Calculated properties

Crystal, System, Method, Remark, NQCC C_Q for ¹⁷O [MHz], Electric field gradient asymmetry parameter
amorphous InGaZnO4 (a-InGaZnO4), "O atom (bonded to 2 In and 2 Zn; 3.59 Å from the defect) at an O vacancy holding two H (charge +2; as one H on metal and a hydroxyl; the missing O was bonded to 3 In; nearest metals In at 2.0 Å, In at 2.1 Å, In at 2.3 Å, Zn at 3.1 Å and In at 3.2 Å)", r2SCAN, such values missed their lab check; a learned potential made the glass, 2.14, 0.46